According to r²SCAN on r²SCAN+rVV10 geometries, an O atom (bonded to H and C; donating an H bond to Cl) of intact adsorbed HCOOH on chlorine-terminated monoclinic HfO₂(-111) (2.3 terminal Cl/nm², 6.9 bridging Cl/nm²) (adsorbed at an areal density of 0.76/nm²) has a ground-state Bader charge of O of -1.21 e, a Bader charge of O with the core hole (hole charge included) of -0.72 e and a screening electrons gained by the adsorbate with the core hole (Bader count, which overstates charge transfer) of 0.21. According to r²SCAN on r²SCAN+rVV10 geometries, an O atom (bonded to H and C, and to Ti of the surface; donating an H bond to Cl) of intact adsorbed MeOH on chlorinated rutile TiO2(110), with 2.6 terminal Cl and 2.6 bridging Cl per nm² (adsorbed at an areal density of 0.87/nm²) has a ground-state Bader charge of O of -1.22 e, a Bader charge of O with the core hole (hole charge included) of -0.77 e and a screening electrons gained by the adsorbate with the core hole (Bader count, which overstates charge transfer) of 0.24. According to DFT (r2SCAN), a Mo substitutional on In neighboring a C substitutional on O in bixbyite In₂O₃ [Ia-3, cubic] (charge +1, on the In site with 6 O at 2.13 to 2.23 Å, atom: O with 1 Mo at 1.95 Å and 3 In at 2.26 to 2.38 Å, 2.0 Å from the defect) has a ground-state Bader charge of O of -1.21 e and a Δq_Bader(O) relative to the pristine bulk of 0.08 e. At the DFT (r2SCAN) level, a Li interstitial neighboring a N substitutional on O in beta-Ga₂O₃ [C2/m, monoclinic] (0 charge state, on the oxygen site with 4 gallium neighbors between 1.87 and 2.07 Å) shows a QTAIM charge of a single O atom 2.8 Å away from the defect centre of -1.31 e, a QTAIM charge of a single Ga atom 3.0 Å away from the defect centre of 1.87 e, a QTAIM charge of a single Ga atom 3.2 Å away from the defect centre of 1.89 e, a QTAIM charge of a single O atom 3.3 Å away from the defect centre of -1.35 e, a QTAIM charge of a single O atom 3.5 Å away from the defect centre of -1.30 e and a QTAIM charge of a single Ga atom 3.5 Å away from the defect centre of 1.83 e.